ferroelectric lithium niobate, Ru on the Nb site (Ru_Nb)
functional: r2SCAN with HSE06 band edges
remark: further charges may be stable
zero-phonon line for hole capture in charge state -1: 3.20 eV
structural relaxation energy after a defect of charge -1 captures a hole: 0.77 eV
mean phonon energy Eph for capture of a hole by the -1 charge state: 82 meV
Huang–Rhys factor (lower bound) for hole capture in the -1 charge state: 9.5
classical barrier ΔEb for non-radiative hole capture in the -1 charge state: 1.90 eV
vertical emission energy for radiative hole capture by the -1 state: 2.42 eV

CuHgSeBr (Pmma), Li on Hg's site, site 2f at 0.25 0.5 0.72, in equilibrium with the phases into which the crystal would decompose
functional: r2SCAN+rVV10 with HSE06 band edges
remark: further charges may be stable
energy of formation for net charge -1 with the electron chemical potential at the VBM: 1.70 eV

YV2Al20 (Fd-3m), (100) surface, ending in 4 Al over Al and, on the other side, ending in 2 Al over YAl4
functional: r2SCAN
avg. surface energy γs: 1.19 J m-2
average isotropic surface stress (positive = tensile): 2.6 N/m

LaMnCoSi₂ (I-4m2, no. 119), (001) surface, Si-terminated, with MnCo beneath
functional: r2SCAN
vacuum work function: 4.96 eV

barium hydroxybromide (Ba(OH)Br) (Pnma, no. 62), H vacancy defect (Vac_H), in the growth that favours it most
functional: r2SCAN with HSE06 band edges
midgap formation energy: 0.63 eV

B₂CS (I-42d, no. 122), S vacancy defect (Vac_S)
functional: r2SCAN with HSE06 band edges
remark: further charges may be stable
unpaired-electron count n_unp at a net charge of +2: 0.00
unpaired-electron count n_unp at a net charge of +1: 1
unpaired-electron count n_unp at a net charge of 0: 0.00

BaZn(CO3)F2 (P63/m), (0001) surface, ending in ZnCO3 over F, from the bulk band edges
functional: HSE06
electron affinity (EA): 0.79 eV

HgₓZn₁₋ₓTe (x = 0.629) (F-43m, no. 216), random substitutional alloy
functional: r2SCAN+rVV10
ΔE_mix: 8.0 meV/atom
Ω (regular solution model): 0.068 eV per shared site
theoretical density: 7.20 g cm⁻³
relative volume of mixing ΔV_mix/V_Vegard: -0.3 %

(TiₓZr₁₋ₓ)₂S (x = 0.75) (Pnnm, no. 58), random substitutional alloy
functional: r2SCAN
V/N: 15.7 Å³ per atom

4H-SiC (P63mc), P on Si's site next to a vacancy of C
functional: r2SCAN
(2+/3+) level relative to the valence band maximum: 0.16 eV
(+/2+) level relative to the valence band maximum: 0.60 eV
(0/+) level relative to the valence band maximum: 1.67 eV
(−/0) level relative to the valence band maximum: 2.02 eV

silver bismuth sulfide (AgBiS₂) (R-3m, no. 166), interstitial Ag (Agᵢ), in the growth that favours it most
functional: r2SCAN with HSE06 band edges
midgap formation energy: 0.71 eV

SrLaO2(O2) (Cm), (100) surface, ending in O over O, O and Sr, from the bulk band edges
functional: r2SCAN
ionization energy: 5.49 eV

Zn2P2Se6 (R-3), (0001) surface, ending in 3 Se over P
functional: r2SCAN+rVV10
E_cleav: 18.3 meV Å⁻²
directionally averaged tensile surface stress: 0.0 N/m

rhombohedral Ca3SiO5 (R3m), As on Si's site, site 3a at 0 0 0.44, in the growth that favours it most
functional: r2SCAN with HSE06 band edges
remark: The perfect crystal gains by a distortion that a defect or a carrier set off in another calculation, so it is probably unstable at 0 K, and these numbers are for the undistorted form
energy of formation for net charge +1 with the electron chemical potential at the VBM: -1.90 eV
energy of formation for net charge 0 with the electron chemical potential at the VBM: 1.66 eV
energy of formation for net charge -1 with the electron chemical potential at the VBM: 4.11 eV
energy of formation for net charge -2 with the electron chemical potential at the VBM: 8.49 eV
energy of formation for net charge -3 with the electron chemical potential at the VBM: 12.90 eV

Ti₄SnS₈ (R-3m, no. 166), (0001) surface, terminated by a half layer of Sn, with 4 S beneath
functional: r2SCAN
outward relaxation of surface Sn atoms relative to the slab center: -0.35 Å

tetragonal sodium thiophosphate, (100) surface, S-terminated, with S and Na₃P beneath, from the bulk band edges
functional: r2SCAN
electron affinity (EA): 3.30 eV

CsCl-type ruthenium monosilicide (Pm-3m, no. 221), (100) surface, terminated by a half layer of Si, with Ru beneath
functional: r2SCAN
outward relaxation of surface Si atoms relative to the slab center: -0.33 Å

Cu₂CdGeTe₂S₂ (C2, no. 5), Er on the Cd site (Er_Cd)
functional: r2SCAN with HSE06 band edges
remark: further charges may be stable; 4f levels left out
(−/+) level relative to the valence band maximum: 0.95 eV
(−/+) level's depth below the conduction band minimum: 0.09 eV

Bi₆SeO₁₂ (R-3, no. 148), Mg on the Bi site (Mg_Bi), in equilibrium with the phases into which the crystal would decompose
functional: r2SCAN with HSE06 band edges
remark: further charges may be stable
energy of formation for net charge +1 with the electron chemical potential at the VBM: 0.34 eV
energy of formation for net charge -1 with the electron chemical potential at the VBM: 2.13 eV

TmPtAl (Pnma, no. 62), (001) surface, Tm-terminated, with Pt beneath
functional: r2SCAN
E_surf: 1.66 J m-2

cesium hexachlorotungstate(V) (CsWCl₆) (C2/c, no. 15), (10-1) surface, Cl-terminated, with Cl and Cl beneath
functional: r2SCAN+U+rVV10
outward relaxation of surface Cl atoms relative to the slab center: 0.03 Å

calcium molybdate (CaMoO₄) (I4₁/amd, no. 141), (100) surface, O-terminated, with CaMoO₂ beneath, from the bulk band edges
functional: r2SCAN
electron affinity (EA): 3.95 eV

LiSi₂B (P4₂/nmc, no. 137), (001) surface, Li-terminated, with Si beneath, from the bulk band edges
functional: HSE06
ionization energy: 4.40 eV

ZnGaAsS (R3m, no. 160), interstitial H atom (Hᵢ), in the growth that favours it most
functional: r2SCAN with HSE06 band edges
energy of formation for net charge +1 with the electron chemical potential at the VBM: 1.08 eV
energy of formation for net charge -1 with the electron chemical potential at the VBM: 3.31 eV

Ba₃Nb₆Si₄O₂₆ (P-62m, no. 189), (0001) surface, terminated by 6 O, with 3 Nb beneath, from the bulk band edges
functional: HSE06
ionization energy: 9.12 eV

quartz (silica) (P3₂21, no. 154), Hf–Cu complex (Hf_Si–Cuᵢ)
functional: r2SCAN
Eb (Hf_Si× + Cuᵢ•• → (Hf_Si-Cuᵢ)••, energy released on pairing): 0.36 eV
Eb (Hf_Si× + Cuᵢ• → (Hf_Si-Cuᵢ)•, energy released on pairing): 0.29 eV

Ba₄Al₅ (P6₃/mmc, no. 194), (0001) surface, Ba-terminated, with Al beneath
functional: r2SCAN
E_surf: 0.39 J m-2

silicon (Si), Bi-vacancy complex (Bi_Si–Vac_Si)
functional: HSE06
remark: the host may rearrange around v_Si(-2)
Eb (Bi_Si• + Vac_Si′′ → (Bi_Si-Vac_Si)′, energy released on pairing): 2.14 eV

TiNbN₂ (P4/mmm, no. 123), isolated Al solute atom
functional: r2SCAN
remark: it replaces Nb; with a chemical potential of -1.65 eV for the replaced atom
solution energy E_sol (elemental solute reference): -2.02 eV

Ca₂Ru₁.₅Sb₀.₅O₇ (Fd-3m, no. 227), random substitutional alloy
functional: r2SCAN
average Ru–O bond length: 1.94 Å
average Sb–O bond length: 1.98 Å

Na₂TcI₈ (C2/m, no. 12)
functional: r2SCAN+rVV10
energy per unit area required to peel a layer from the bulk: 8.0 meV Å⁻²
E_exfol/atom: 57 meV/atom
interlayer binding energy for an energetically more favourable stacking: 11.1 meV Å⁻²

Cs₃Cr₂Br₉ (P6₃/mmc, no. 194), (10-11) surface, Br-terminated, with Cs beneath
functional: r2SCAN+U+rVV10
outward relaxation of surface Br atoms relative to the slab center: -0.03 Å